When gaseous SbH2(vinyl) (name: dihydrido(vinyl)antimony) is calculated with binary-encounter-Bethe (BEB) theory on G0W0 levels//ωB97X-D3(BJ) (remark: not checked against measurements), the peak position of the electron-impact ionization cross section is 61 eV. We ran PBEsol on HSE06 geometries on the Li_{Al}–Sc_{Al} pair in wurtzite AlN (P63mc, #186) (charge 0, spin 1, about Cs symmetry, nucleus: Sc with 5 N at 2.02 to 2.88 Å, part of the defect, 4.42 Å from the atom with the most spin) and found that its N↑ − N↓ in the atom's Voronoi cell is 0.018 electrons. We ran harmonic transition-state theory on RPBE//rev-vdW-DF2 on the decomposition of surface-bound CH3CH2OH to surface-bound CH3CH2O and H on Mo(110) with 3.6 coadsorbed PF3 per nm² (simulation cell of 1.12 nm² in the surface plane) (remark: any barrier to entering the layer is left out) and found that its log10 of the probability of reaction per impinging gas molecule at 300 °C, provided the layer does not block it is -3.5. When the point defect Ni_{Si} in zinc-blende SiGe (F-43m, #216) (an ordered alloy, charge -2, spin 1, about C3v symmetry, nucleus: Ge with 4 Si at 2.40 to 2.41 Å, 6.05 Å from the atom with the most spin, mean of 6 alike) is calculated with r2SCAN on HSE06 geometries (remark: the isotropic part lacks core polarization), the a_iso(⁷³Ge) is -5.66 MHz and the ⁷³Ge anisotropic hf coupling A_aniso (A∥ = A_iso + 2A_aniso) is -0.62 MHz. We ran r2SCAN on HSE06 geometries on the Sc_{Ga}–Zn_{Ga} pair in alpha-GaN (charge 0, spin 1/2, about Cs symmetry, nucleus: Ga with 4 N at 1.93 to 1.96 Å, 1.95 Å from the atom with the most spin) (remark: the isotropic part lacks core polarization; in a test radical the isotropic part was over 25% off the all-electron value) and found that its Fermi contact term for ⁶⁹Ga is -73.6 MHz and its ⁶⁹Ga anisotropic hyperfine parameter b (A∥ = a + 2b) is 1.46 MHz. When polar orthorhombic (Pca21) Hf0.75Zr0.25O2 with Ti on 6.25% of the cation sites (zero stress, one Hf23Zr7Ti2O64 special quasirandom structure (SQS)) is calculated with DFT-HSE06 (remark: not checked against measurements), the cell length a is 5.253 Å, the lattice constant b is 5.020 Å and the c lattice parameter is 5.054 Å. We ran ωB97M-V//ωB97X-D3(BJ) on the gas-phase dissociation W(CO)4(NMe3)⁺ (rearranged) → W(CO)4⁺ + NMe3 (remark: not checked against measurements; far from the other functionals) and found that its E_diss at 0 K is 2.76 eV. When the polar Pca2₁ phase of HfO2 with 9.38 cat.% Sc and 9.38 cat.% V (zero stress, one Hf26Sc3V3O64 special quasirandom structure (SQS)) is calculated with r2SCAN+rVV10, the cell volume divided by the number of cation sites is 32.95 Å^3 and the average polar anion displacement relative to the fluorite structure is 0.245 Å. We ran DFT-HSE06 on the point defect Se_{O} in ordered inverse spinel SnZn2O4 (P4122, #91) (Wyckoff site 8d, coordinated by 3 Zn and 1 Sn at an average distance of 2.04 Å) (remark: a further charge may be stable) and found that its most positive thermodynamically stable charge state is 4 e and its minimum stable charge q_min is 0.00 e. When Cu on Al's site in rhombohedral LaAlO3 (R-3c) (net spin 1 μB at charge +1 and 2 μB at charge 0) is calculated with HISS (remark: from an extrapolated curve; such barriers missed their lab check, and real ones can be far lower), the Marcus barrier for hole capture in charge state 0 is 0.10 eV. When the etch step (*Ge)2GeBr2 + Br(g) → (*Ge)GeBr3 + *Ge• (Br• breaking the Ge-Ge back bond; once the site has reacted with 1 Br2) on Ge(100)-(2×1), with one Br on each dimer atom (1.28 nm² cell) is calculated with rev-vdW-DF2//r2SCAN+rVV10 (remark: not checked against measurements; includes the strain of a crowded layer; one ligand starts as a bridge to another atom; other bonds change too; without the halogen atom's spin-orbit coupling), the reaction energy ΔE = E(product) − E(separated reactants), most favorable site found is -1.40 eV. When the aqueous Ge(OH)3-OGe(OH)3 + HF2⁻ reaction (Ge–O cleavage, GeO2 cluster model) (1 M etchant, 6 more waters treated explicitly, associative channel) is calculated with LC-ωPBE-D3(BJ)/SMD//B3LYP-D4 (remark: this method missed its lab check; in ωB97M-V/SMD it lies below a neighboring minimum, so is no barrier from that side; the vibrations don't confirm a saddle), the relative Gibbs energy of TS3 (Ge-O scission, 25 °C, separated reactants = 0) is 15.1 kJ mol⁻¹. When an isolated Au adatom on W(100) is calculated with transition-state theory on RPBE with r2SCAN+rVV10's prefactor (remark: the same calculation in r2SCAN+rVV10 missed its lab check on barriers), the per-path rate constant for hopping in the lowest-barrier direction at 25 °C is 7.6e+07 s⁻¹, the per-path rate constant for hopping in the lowest-barrier direction at 100 °C is 5.4e+08 s⁻¹, the per-path rate constant for hopping in the lowest-barrier direction at 250 °C is 5e+09 s⁻¹ and the per-path rate constant for hopping in the lowest-barrier direction at 400 °C is 1.7e+10 s⁻¹. We ran RPBE at r2SCAN's lattice on the N_{As}–V_{Ga} pair in zinc-blende GaAs (F-43m, #216) (charge state -3, C_3v symmetry) and found that its average distance between the defect N and its 3 neighbouring Ga atoms in a supercell of 64 lattice sites sampled at a single k-point is 1.937 Å. When an O atom (bonded to 2 In and 2 Zn; 2.70 Å from the defect) at interstitial H (charge -1; as a hydroxyl; nearest metals Zn at 2.5 Å, Zn at 2.6 Å, In at 2.7 Å, In at 2.7 Å and In at 2.8 Å) in In-Zn-O in the amorphous phase (In:Zn at. ratio 5:1) is calculated with LAK on r2SCAN geometries (remark: such values missed their lab check; a learned potential made the glass; it may ionize in a larger cell; metals trap two of the electrons, and in HSE06 such forms are almost never as stable as charge +1), the ¹⁷O quadrupole coupling C_Q (eQV_zz/h) is -1.66 MHz. When an O vacancy near the (1-100)-oriented 4H-SiC/SiO2 interface (z = 2.0 Å into a-SiO2 (z = 0 at interface 1), bonding neighbors: 2 Si) is calculated with DFT-HSE06 (remark: one site in one model), the net spin magnetic moment in charge state -2 is 0.00 Bohr magnetons and the d(Si–Si), shortest across the vacancy in the -2 charge state is 4.78 Å. We ran DD-PBE0 on HSE06 geometries on Sc on Hf's site next to Ti on Hf's site in HfZrO4 (Pc) (polar orthorhombic phase, Hf and Zr in alternate (001) planes, charge 0, spin 1/2, about C1 symmetry, nucleus: Zr with 7 O at 2.03 to 2.26 Å, 3.16 Å from the atom with the most spin) (remark: hardly checked against measurements for such a metal; a lower, rearranged state exists; the isotropic part lacks core polarization) and found that its ⁹¹Zr anisotropic hyperfine coupling constant b (A∥ = a + 2b) is -0.26 MHz. When hydrogen interstitial close to the amorphous Al2O3/amorphous SiO2 interface (z = 3.0 Å into a-Al2O3 (z = 0 at interface 1), nearest bonded atoms 1 O at q = +1 and 2 Al at q = -1) is calculated with DFT-r2SCAN (remark: one site in one model; includes a wider rearrangement of the stack; the H stays a proton, with its electrons on the stack's own atoms; its depth differs with its charge; the same calculation in HSE06 missed its lab check), the defect effective U parameter centered on charge state 0 is -2.20 eV. We ran DFT-r2SCAN on an O atom (bonded to 3 In and 1 Zn; 2.79 Å from the defect) at an O vacancy (charge 0; the missing O was bonded to 4 In; nearest metals In at 1.4 Å, In at 2.0 Å, In at 2.4 Å, In at 2.5 Å and Zn at 3.3 Å) in In-Zn-O in the amorphous phase (In:Zn at. ratio 1:1) (remark: not checked against measurements; a learned potential made the glass; with the core hole its sign may differ) and found that its initial-state O 1s core-level binding energy shift relative to the O average in the defect-free film is 0.12 eV and its initial-state oxygen 1s core-electron binding energy minus that of the same atom without the defect is 0.31 eV. We ran LAK ΔSCF on r2SCAN geometries on an O atom (of a hydroxyl; neighbours Zn at 2.07 Å (which has 4 O), Zn at 2.07 Å (4 O), In at 2.26 Å (6 O); H at 0.967 Å; 0.97 Å from the defect) at an O vacancy holding two H (charge +2; as one H on metal and a hydroxyl; the missing O was bonded to 4 In; nearest metals In at 2.1 Å, In at 2.3 Å, In at 2.3 Å, In at 2.6 Å and Ga at 3.5 Å) in amorphous In-Ga-Zn-O (In:Ga:Zn = 3:1:2) (remark: a learned potential made the glass; without the cell's charged background, about 0.2 eV higher per unit of positive charge) and found that its O 1s XPS binding energy shift vs. the mean over O atoms in the defect-free film is 2.06 eV. We ran harmonic transition-state theory on optB88-vdW//rev-vdW-DF2 on the reaction Al(C2H5)3* → Al(C2H5)2* + C2H5* on Al-terminated RuAl(100) precovered with 1.9 dmbd per nm² (1.61 nm² cell, dmbd: 2,3-dimethylbutadiene) (remark: the same calculation in rev-vdW-DF2 missed its lab check on clean surfaces' barriers; the layer rearranges into a higher form than its reference, and a lower one may exist; may be too fast, as any rise to the separated fragments isn't counted) and found that its log10 of the rate constant of the forward reaction in s⁻¹ at 200 °C is -1.4, its log10 of the rate constant of the forward reaction in s⁻¹ at 300 °C is 1.3, its log10 of the rate constant of the forward reaction in s⁻¹ at 400 °C is 3.1 and its log10 of the probability of reaction per impinging gas molecule at 300 °C, provided the layer does not block it is -10.9. When vacancy-mediated Zn diffusion in rhodium silicide RhSi (Pnma, #62) (replacing silicon, paired with a silicon vacancy, b the shortest and c the longest axis) is calculated with RPBE on r2SCAN geometries (remark: the same calculation in r2SCAN missed its lab check), the activation energy of diffusion at a fixed vacancy concentration is 0.59 eV. When a C atom (in C8H21HfO4; bonded to 2 H, O and C; C-O 1.42 Å, C-C 1.51 Å; one of 3 alike) of reacted Hf(OEt)4 (turned into C8H21HfO4 (with H from the slab, on O)) on α-cristobalite SiO2(101) with 4.9 Q³ silanols/nm² (surface coverage 0.61 nm⁻²) is calculated with r2SCAN ΔSCF on r2SCAN+rVV10 geometries (remark: not checked against measurements; other products may be lower), the initial-state part of the C 1s shift (relative to C bonded to 2 H, O and C in gaseous Hf(OEt)4) is 0.23 eV. We ran DFT-HSE06 on a Si atom (bonded to 1 H at 1.60 Å and 3 Si at 2.35 to 2.36 Å; bonded to the added H; 8.5 Å into the Si from the other interface) at interstitial H (charge +1; 8.2 Å into the Si from the interface) in a stack of SiO2/Si(001) stack under +1.5% biaxial strain (tensile) (remark: one small model of the interface) and found that its ground-state IAO charge of Si is 0.23 e.